Simulation summary

formula	system	functional	remark	result
shorted MIM capacitor with a wurtzite Al0.67Sc0.33N(0001) dielectric and Pt(111) electrodes	8 cation planes thick, ordered alloy with zigzag chains of the rarer cation, fcc Pt strained to fit the film, abrupt single-domain model, with 1/3 N removed and 1/3 O added for each outermost cation at its top interface, at the bottom electrode	LDA on r2SCAN+rVV10 geometries	the same calculation in r2SCAN+rVV10 missed its lab check; includes any change in the interface's bonding	switching-induced shift of the electron injection barrier (P away from minus toward the electrode) -0.36 eV
shorted capacitor of wurtzite Al0.67Sc0.33N (0001) on Ti-ended TiN(111) and under Ru(0001)	8 cation planes thick, ordered alloy with zigzag chains of the rarer cation, rock-salt TiN and hcp Ru strained to fit the film, abrupt single-domain model, at the top electrode	TASK on r2SCAN+rVV10 geometries	the same calculation in r2SCAN+rVV10 missed its lab check; the bottom electrode is strained by up to 5.6%; includes any change in the interface's bonding	switching-induced shift of the electron injection barrier (P away from minus toward the electrode) 0.01 eV
shorted SrRuO3(001)/PbTiO3(001)/SrRuO3(001) MFM stack (tetragonal P4mm ferroelectric, RuO2 electrode termination)	17 cation planes thick, ending in PbO, cubic perovskite SrRuO3 strained to fit the film, abrupt single-domain model, with Sr in place of all the outermost cations at its top interface, at the bottom electrode	LDA on r2SCAN+rVV10 geometries	the same calculation in r2SCAN+rVV10 missed its lab check; carriers spilled into the film in r2SCAN+rVV10, so barriers and fields reflect a pinned band edge, not the interface; sensitive to spin; a band edge is near the Fermi level in r2SCAN+rVV10, so carriers may spill into the film; includes any change in the interface's bonding	switching-induced shift of the electron injection barrier (P away from minus toward the electrode) 0.90 eV
(111)-oriented polar orthorhombic Hf0.5Zr0.5O2 (space group Pca2_1) between short-circuited (0001)-oriented ruthenium electrodes	6 cation planes thick, ordered alloy, hcp Ru strained to fit the film, abrupt single-domain model, polarization counted from cubic fluorite, with 1/4 O added for each outermost cation at its top interface, at the top electrode	LDA on r2SCAN+rVV10 geometries	the same calculation in r2SCAN+rVV10 missed its lab check; includes any change in the interface's bonding	switching-induced shift of the electron injection barrier (P away from minus toward the electrode) -0.05 eV
a shorted capacitor of polar (Pca21) Hf0.5Zr0.5O2 (001) between W(110) electrodes	8 cation planes thick, ordered alloy, bcc W strained to fit the film, abrupt single-domain model, polarization counted from cubic fluorite, with 1/6 O added for each outermost cation at its top interface, at the top electrode	RPBE on r2SCAN+rVV10 geometries	the same calculation in r2SCAN+rVV10 missed its lab check; includes any change in the interface's bonding	switching-induced shift of the electron injection barrier (P away from minus toward the electrode) -0.25 eV
(001)-oriented polar orthorhombic HfO2 (space group Pca2_1) between short-circuited (110)-oriented molybdenum electrodes	6 cation planes thick, bcc Mo strained to fit the film, abrupt single-domain model, polarization counted from cubic fluorite	PBEsol on r2SCAN+rVV10 geometries	the same calculation in r2SCAN+rVV10 missed its lab check; the film is so thin that its interfaces distort its middle; includes any change in the interface's bonding	switching-induced shift of the electron injection barrier (P away from minus toward the electrode) -0.19 eV
short-circuited Pt/PbTiO3/Pt heterostructure (tetragonal P4mm film, all layers (001)-oriented)	25 cation planes thick, ending in PbO, fcc Pt strained to fit the film, abrupt single-domain model	r2SCAN+rVV10	this method missed its lab check; includes any change in the interface's bonding	switching-induced shift of the electron injection barrier (P away from minus toward the electrode) 0.35 eV; thick-film-scaled ΔΦ_B for electrons (P away from electrode − P toward electrode) 0.36 eV; eff. screening length 0.017 angstrom
short-circuited SrMoO3(001)/wurtzite AlN(0001)/SrMoO3(001) capacitor with SrO-terminated electrodes	8 cation planes thick, cubic perovskite SrMoO3 strained to fit the film, single domain	PBEsol with a finer k-mesh on r2SCAN+rVV10 geometries	the same calculation in r2SCAN+rVV10 missed its lab check; an electrode reconstructed; an interface reacted; sensitive to spin; includes any change in the interface's bonding	switching-induced shift of the electron injection barrier (P away from minus toward the electrode) 3.18 eV
TaN/Al0.75Y0.25N/TaN stack in short circuit ((0001)-oriented wurtzite film, Ta-terminated (111) electrodes)	8 cation planes thick, ordered alloy with zigzag chains of the rarer cation, rock-salt TaN strained to fit the film, abrupt single-domain model	PBEsol with a finer k-mesh on r2SCAN+rVV10 geometries	the same calculation in r2SCAN+rVV10 missed its lab check; the electrode is strained by up to 7.8%; an electrode reconstructed; includes any change in the interface's bonding	switching-induced shift of the electron injection barrier (P away from minus toward the electrode) -0.36 eV
shorted MIM capacitor with a wurtzite Al0.67Sc0.33N(0001) dielectric and Al(111) electrodes	16 cation planes thick, ordered alloy with zigzag chains of the rarer cation, fcc Al strained to fit the film, abrupt single-domain model	LDA on r2SCAN+rVV10 geometries	the same calculation in r2SCAN+rVV10 missed its lab check; an electrode reconstructed; includes any change in the interface's bonding	switching-induced shift of the electron injection barrier (P away from minus toward the electrode) -0.15 eV
shorted MIM capacitor with a wurtzite AlN(0001) dielectric and Mo(110) electrodes	6 cation planes thick, bcc Mo strained to fit the film, abrupt single-domain model	PBEsol on r2SCAN+rVV10 geometries	the same calculation in r2SCAN+rVV10 missed its lab check; the film is so thin that its interfaces distort its middle; includes any change in the interface's bonding	switching-induced shift of the electron injection barrier (P away from minus toward the electrode) -0.61 eV
a shorted capacitor of tetragonal (P4mm) KNbO3 (001) between SrO-ended SrMoO3(001) electrodes	17 cation planes thick, ending in NbO2, cubic perovskite SrMoO3 strained to fit the film, abrupt single-domain model	RPBE on r2SCAN+rVV10 geometries	the same calculation in r2SCAN+rVV10 missed its lab check; sensitive to the k-mesh; carriers spilled into the film in r2SCAN+rVV10, so barriers and fields reflect a pinned band edge, not the interface; rough, as the potential in the film isn't linear; includes any change in the interface's bonding	switching-induced shift of the electron injection barrier (P away from minus toward the electrode) 0.01 eV
(001)-oriented polar orthorhombic HfO2 (space group Pca2_1) between short-circuited molybdenum-terminated MoN(0001) electrodes	8 cation planes thick, NiAs-type MoN strained to fit the film, abrupt single-domain model, polarization counted from cubic fluorite	r2SCAN+rVV10	this method missed its lab check; the electrode is strained by up to 5.7%; includes any change in the interface's bonding	switching-induced shift of the electron injection barrier (P away from minus toward the electrode) -0.43 eV; thick-film-scaled ΔΦ_B for electrons (P away from electrode − P toward electrode) -0.39 eV; eff. screening length -0.031 angstrom
a shorted capacitor of tetragonal (P4mm) KNbO3 (001) between Ru-ended RuAl(001) electrodes	17 cation planes thick, ending in NbO2, CsCl-type RuAl strained to fit the film, abrupt single-domain model	PBEsol with a finer k-mesh on r2SCAN+rVV10 geometries	the same calculation in r2SCAN+rVV10 missed its lab check; the electrode is strained by up to 5.8%; sensitive to the k-mesh; carriers spilled into the film in r2SCAN+rVV10, so barriers and fields reflect a pinned band edge, not the interface; includes any change in the interface's bonding	switching-induced shift of the electron injection barrier (P away from minus toward the electrode) 0.56 eV
wurtzite-structured AlN(0001) thin film with boron-terminated TiB2(0001) top and bottom electrodes shorted together	8 cation planes thick, AlB2-type TiB2 strained to fit the film, abrupt single-domain model	LDA on r2SCAN+rVV10 geometries	the same calculation in r2SCAN+rVV10 missed its lab check; includes any change in the interface's bonding	switching-induced shift of the electron injection barrier (P away from minus toward the electrode) -1.16 eV
shorted MIM capacitor with a wurtzite AlN(0001) dielectric and Ni(110) electrodes	8 cation planes thick, fcc Ni strained to fit the film, abrupt single-domain model	RPBE on r2SCAN+rVV10 geometries	the same calculation in r2SCAN+rVV10 missed its lab check; includes any change in the interface's bonding	switching-induced shift of the electron injection barrier (P away from minus toward the electrode) 0.55 eV
short-circuited Pt/PbZr0.5Ti0.5O3/Pt heterostructure (tetragonal P4mm film, all layers (001)-oriented)	17 cation planes thick, ending in (Zr,Ti)O2, ordered alloy, fcc Pt strained to fit the film, abrupt single-domain model	RPBE on r2SCAN+rVV10 geometries	the same calculation in r2SCAN+rVV10 missed its lab check; includes any change in the interface's bonding	switching-induced shift of the electron injection barrier (P away from minus toward the electrode) 0.41 eV
HfN/Al0.67Sc0.33N/HfN stack in short circuit ((0001)-oriented wurtzite film, Hf-terminated (111) electrodes)	8 cation planes thick, ordered alloy with zigzag chains of the rarer cation, rock-salt HfN strained to fit the film, abrupt single-domain model	LDA on r2SCAN+rVV10 geometries	the same calculation in r2SCAN+rVV10 missed its lab check; a band edge is near the Fermi level in r2SCAN+rVV10, so carriers may spill into the film; includes any change in the interface's bonding	switching-induced shift of the electron injection barrier (P away from minus toward the electrode) 0.40 eV
shorted MIM capacitor with a wurtzite AlN(0001) dielectric and Al(111) electrodes	6 cation planes thick, fcc Al strained to fit the film, abrupt single-domain model	TASK on r2SCAN+rVV10 geometries	the same calculation in r2SCAN+rVV10 missed its lab check; the film is so thin that its interfaces distort its middle; an electrode reconstructed; includes any change in the interface's bonding	switching-induced shift of the electron injection barrier (P away from minus toward the electrode) -0.15 eV
a shorted capacitor of polar (Pca21) HfO2 (001) between Ti-ended TiN(111) electrodes	6 cation planes thick, rock-salt TiN strained to fit the film, abrupt single-domain model, polarization counted from cubic fluorite	TASK on r2SCAN+rVV10 geometries	the same calculation in r2SCAN+rVV10 missed its lab check; the film is so thin that its interfaces distort its middle; includes any change in the interface's bonding	switching-induced shift of the electron injection barrier (P away from minus toward the electrode) -0.08 eV
wurtzite GaN(0001) slab between two MoSi2(110) contacts held at equal potential	8 cation planes thick, tetragonal MoSi2 strained to fit the film, single domain	RPBE on r2SCAN+rVV10 geometries	the same calculation in r2SCAN+rVV10 missed its lab check; the electrode is strained by up to 5.8%; an electrode reconstructed; an interface reacted; includes any change in the interface's bonding	switching-induced shift of the electron injection barrier (P away from minus toward the electrode) -0.59 eV
short-circuited RuAl/PbTiO3/RuAl (001) heterostructure with Ru-terminated RuAl and with PbTiO3 in the tetragonal P4mm phase	17 cation planes thick, ending in PbO, CsCl-type RuAl strained to fit the film, abrupt single-domain model	spin-polarized r2SCAN+rVV10 on geometries relaxed without spin	the same calculation in r2SCAN+rVV10 missed its lab check; the electrode is strained by up to 8.0%; includes any change in the interface's bonding	switching-induced shift of the electron injection barrier (P away from minus toward the electrode) -0.22 eV
(001)-oriented polar orthorhombic Hf0.5Zr0.5O2 (space group Pca2_1) between short-circuited (110)-oriented niobium electrodes	8 cation planes thick, ordered alloy, bcc Nb strained to fit the film, abrupt single-domain model, polarization counted from cubic fluorite	LDA on r2SCAN+rVV10 geometries	the same calculation in r2SCAN+rVV10 missed its lab check; includes any change in the interface's bonding	switching-induced shift of the electron injection barrier (P away from minus toward the electrode) 0.18 eV
shorted MIM capacitor with a wurtzite Al0.75Sc0.25N(0001) dielectric and Mo(110) electrodes	8 cation planes thick, ordered alloy with zigzag chains of the rarer cation, bcc Mo strained to fit the film, abrupt single-domain model	LDA on r2SCAN+rVV10 geometries	the same calculation in r2SCAN+rVV10 missed its lab check; the electrode is strained by up to 6.3%; includes any change in the interface's bonding	switching-induced shift of the electron injection barrier (P away from minus toward the electrode) -0.72 eV
short-circuited RhAl/BaTiO3/RhAl (001) heterostructure with Rh-terminated RhAl and with BaTiO3 in the tetragonal P4mm phase	17 cation planes thick, ending in BaO, CsCl-type RhAl strained to fit the film, abrupt single-domain model	LDA on r2SCAN+rVV10 geometries	the same calculation in r2SCAN+rVV10 missed its lab check; the electrode is strained by up to 5.7%; a band edge may be pinned at the Fermi level; includes any change in the interface's bonding	switching-induced shift of the electron injection barrier (P away from minus toward the electrode) -0.05 eV
a shorted capacitor of tetragonal (P4mm) PbTiO3 (001) between Al(001) electrodes	17 cation planes thick, ending in PbO, fcc Al strained to fit the film, abrupt single-domain model	PBEsol with a finer k-mesh on r2SCAN+rVV10 geometries	the same calculation in r2SCAN+rVV10 missed its lab check; sensitive to the k-mesh; a band edge is near the Fermi level in r2SCAN+rVV10, so carriers may spill into the film; includes any change in the interface's bonding	switching-induced shift of the electron injection barrier (P away from minus toward the electrode) 0.31 eV
a shorted capacitor of polar (Pca21) HfO2 (001) between Pd(111) electrodes	8 cation planes thick, fcc Pd strained to fit the film, abrupt single-domain model, polarization counted from cubic fluorite	r2SCAN+rVV10	this method missed its lab check; the electrode is strained by up to 5.3%; an electrode reconstructed; includes any change in the interface's bonding	switching-induced shift of the electron injection barrier (P away from minus toward the electrode) -0.42 eV; thick-film-scaled ΔΦ_B for electrons (P away from electrode − P toward electrode) -0.37 eV; eff. screening length -0.030 angstrom
a shorted capacitor of polar (Pca21) HfO2 (001) between B-ended TiB2(0001) electrodes	8 cation planes thick, AlB2-type TiB2 strained to fit the film, abrupt single-domain model, polarization counted from cubic fluorite	PBEsol with a finer k-mesh on r2SCAN+rVV10 geometries	the same calculation in r2SCAN+rVV10 missed its lab check; includes any change in the interface's bonding	switching-induced shift of the electron injection barrier (P away from minus toward the electrode) -0.47 eV
short-circuited Ag/BaTiO3/Ag heterostructure (tetragonal P4mm film, all layers (001)-oriented)	17 cation planes thick, ending in BaO, fcc Ag strained to fit the film, abrupt single-domain model	PBEsol with a finer k-mesh on r2SCAN+rVV10 geometries	the same calculation in r2SCAN+rVV10 missed its lab check; sensitive to the k-mesh; includes any change in the interface's bonding	switching-induced shift of the electron injection barrier (P away from minus toward the electrode) 0.68 eV
a shorted capacitor of wurtzite AlN (0001) between Si-ended CoSi2(001) electrodes	8 cation planes thick, fluorite-type CoSi2 strained to fit the film, abrupt single-domain model	PBEsol with a finer k-mesh on r2SCAN+rVV10 geometries	the same calculation in r2SCAN+rVV10 missed its lab check; an electrode reconstructed; includes any change in the interface's bonding	switching-induced shift of the electron injection barrier (P away from minus toward the electrode) -1.07 eV
a shorted capacitor of tetragonal (P4mm) KNbO3 (001) between TiC(001) electrodes	16 cation planes thick, ending in NbO2 below and KO above, rock-salt TiC strained to fit the film, abrupt single-domain model, at the top electrode	PBEsol with a finer k-mesh on r2SCAN+rVV10 geometries	the same calculation in r2SCAN+rVV10 missed its lab check; the electrode is strained by up to 8.1%; sensitive to the k-mesh; carriers spilled into the film in r2SCAN+rVV10, so barriers and fields reflect a pinned band edge, not the interface; includes any change in the interface's bonding	switching-induced shift of the electron injection barrier (P away from minus toward the electrode) 0.53 eV
a shorted capacitor of polar (Pca21) ZrO2 (111) between Si-ended NiSi2(111) electrodes	6 cation planes thick, fluorite-type NiSi2 strained to fit the film, abrupt single-domain model, polarization counted from cubic fluorite	RPBE on r2SCAN+rVV10 geometries	the same calculation in r2SCAN+rVV10 missed its lab check; the electrode is strained by up to 5.6%; includes any change in the interface's bonding	switching-induced shift of the electron injection barrier (P away from minus toward the electrode) -0.36 eV